DFT results

r2SCAN meta-GGA gives Ti7Ru (space group I4/mmm) a formation energy per atom of -0.12 eV per atom.

PET-OMat-S (machine-learned potential) gives AlReV2 (space group P42/mmc, #131) a formation energy per atom of -0.27 eV per atom.